{"formula": "ScAuO2", "sg": "R-3m", "case": "cell parameters taken from AgScO2", "xc": "DFT (r2SCAN)", "computed lowest direct band-gap energy E_dir [eV]": 2.281}
{"formula": "mercuric selenide (HgSe)", "sg": "R3m", "case": "cell parameters taken from CdSe", "xc": "B3LYP", "remark": "doubtful: the k-mesh, or the interpolation on it, may be too coarse", "computed lowest direct band-gap energy E_dir [eV]": 0.365, "measured": "unstrained HgSe (F-43m): band gap = 0.0 eV (zero-gap material)"}
{"formula": "C28H16N2", "sg": "C2/c", "case": "under an applied pressure of 1.5 GPa", "xc": "SCC-DFTB+LJ (tight binding)", "computed lowest direct band-gap energy E_dir [eV]": 1.880}
{"formula": "Sn2Ge2SeTe3", "sg": "Cm", "case": "+3% shear strain between [010] and [001]", "xc": "HSE06@PBE", "computed lowest direct band-gap energy E_dir [eV]": 0.744}
{"formula": "SnIn2MgO6", "sg": "P-3m1", "case": "cell parameters taken from MgGa2SnO6", "xc": "rev-vdW-DF2", "computed lowest direct band-gap energy E_dir [eV]": 0.684}
{"formula": "ZrSn2S4Se2", "sg": "C2/m", "xc": "TASK", "computed lowest direct band-gap energy E_dir [eV]": 1.411}
{"formula": "V2RbCsN4", "sg": "F-43m", "case": "ε_biax = -3.6% in the (001) plane, all other strains zero", "xc": "hybrid DFT (HSE06)", "computed lowest direct band-gap energy E_dir [eV]": 1.405, "total energy per atom referenced to zero strain [meV per atom]": 40.36, "mean biaxial stress (tension positive) [GPa]": -10.90}
{"formula": "Mg2Ba2AsSbF2", "sg": "P4mm", "xc": "hybrid DFT (HSE06)", "computed lowest direct band-gap energy E_dir [eV]": 1.749}
{"formula": "AlGaCdSe2TeS", "sg": "P1", "xc": "TPSSh", "computed lowest direct band-gap energy E_dir [eV]": 2.259}
{"formula": "AlBi2SbTe6", "sg": "Pm", "xc": "TASK", "computed lowest direct band-gap energy E_dir [eV]": 1.179}
{"formula": "PtSrCl6", "sg": "R-3m", "xc": "r2SCAN+D3(BJ)", "computed lowest direct band-gap energy E_dir [eV]": 1.889}
{"formula": "Ag2SiS3", "sg": "P21/c", "case": "+2% uniaxial strain along [010]", "xc": "GW (G0W0 from r2SCAN)", "computed lowest direct band-gap energy E_dir [eV]": 2.648}